Calculated properties

Calculations on the gas-phase dissociative electron attachment e⁻ + GeH2Me → GeH2⁻ + CH3 with ωB97M-V//ωB97X-D3(BJ) (remark: not checked against measurements) yield a thermodynamic threshold energy at 0 K of 1.08 eV.

Calculations on CoH⁻ formation by electron attachment to gas-phase CoHF with loss of a neutral fluorine atom with r²SCAN-D4//ωB97X-D3(BJ) (remark: not checked against measurements; a ground state's spin is unsure) yield a thermodynamic threshold energy at 0 K of 4.18 eV.

With CCSD(T)//ωB97X-D3(BJ), we obtain for the dissociative attachment process e + ReOBr → O⁻ + ReBr in the gas phase (remark: not checked against measurements; some of this molecule's thresholds have a large triples correction; includes a large, rough spin-orbit shift; a ground state's spin is unsure) a thermodynamic threshold energy at 0 K of 5.25 eV.

With r²SCAN-D4//ωB97X-D3(BJ), we obtain for the gas-phase dissociative electron attachment e⁻ + PhCN → C7H4N⁻ (SMILES N#Cc1[c]cccc1) + H (parent molecule: benzonitrile) (remark: not checked against measurements) a thermodynamic threshold energy at 0 K of 2.92 eV.

With CCSD(T)//ωB97X-D3(BJ), we obtain for the electron-induced heterolytic cleavage CFClI → CFCl⁺ + I⁻ in the gas phase (remark: not checked against measurements) a thermodynamic threshold energy at 0 K of 8.37 eV.

With PBE0-D3(BJ)//ωB97X-D3(BJ), we obtain for the gas-phase dissociative electron attachment e⁻ + ZrH(NHMe)3 → ZrH(NHMe)2⁻ + NHMe (remark: not checked against measurements) a thermodynamic threshold energy at 0 K of 3.80 eV.

Calculations on the gas-phase dissociative electron attachment e⁻ + SiCpMe → SiMe + Cp⁻ with ωB97M-V//ωB97X-D3(BJ) (remark: not checked against measurements) yield a thermodynamic threshold energy at 0 K of 1.28 eV.

With ωB97M-V//ωB97X-D3(BJ), we obtain for the gas-phase ion-pair formation e⁻ + Ir(O)H → IrO⁺ + H⁻ + e⁻ (remark: not checked against measurements) a thermodynamic threshold energy at 0 K of 11.57 eV.

Calculations on the gas-phase ion-pair formation e⁻ + HfH3Cl → HfH3⁺ + Cl⁻ + e⁻ with r²SCAN-D4//ωB97X-D3(BJ) (remark: not checked against measurements) yield a thermodynamic threshold energy at 0 K of 9.49 eV.

Calculations on the gas-phase dissociative electron attachment e⁻ + ZrCl4(NMe3) → ZrCl3(NMe3) + Cl⁻ with r²SCAN-D4//ωB97X-D3(BJ) (remark: not checked against measurements) yield a thermodynamic threshold energy at 0 K of 1.16 eV.

With PBE0-D3(BJ)//ωB97X-D3(BJ), we obtain for the gas-phase dissociative ionization e⁻ + AsH2(SMe) → AsH(SMe) + H⁺ + 2 e⁻ (remark: not checked against measurements) a thermodynamic threshold energy at 0 K of 16.37 eV.

Calculations on the MnCl(CO)$_3$⁻ + CO channel of dissociative attachment to MnCl(CO)$_4$ in the gas phase with B2GP-PLYP-D3(BJ)//ωB97X-D3(BJ) (remark: not checked against measurements; the double hybrid and the other functionals disagree; spin-contaminated) yield a thermodynamic threshold energy at 0 K of -0.17 eV.